Computed values

CH₃NC(CH₃)NCH* on Co/Si-terminated CoSi(100) by rev-vdW-DF2 (remark: this method missed its lab check) => formation energy (against CH4(g), NH3(g) and H2(g)) 3.73 eV
CH3C(O)CHCHC(CC)CC adsorbed on Ru(10-11) by optB88-vdW//rev-vdW-DF2 (remark: the same calculation in rev-vdW-DF2 missed its lab check) => formation energy (against CH4(g), H2O(g) and H2(g)) 9.14 eV
SiH2N(CH3)2 adsorbed on Ni/Si-terminated NiSi(111) by r2SCAN+rVV10//rev-vdW-DF2 (remark: the same calculation in rev-vdW-DF2 missed its lab check) => formation energy (against CH4(g), NH3(g), SiH4(g) and H2(g)) -0.10 eV
CHNH₂/CoSi₂(111) (Si-terminated) by r2SCAN+rVV10//rev-vdW-DF2 (remark: the same calculation in rev-vdW-DF2 missed its lab check) => formation energy (against CH4(g), NH3(g) and H2(g)) 1.26 eV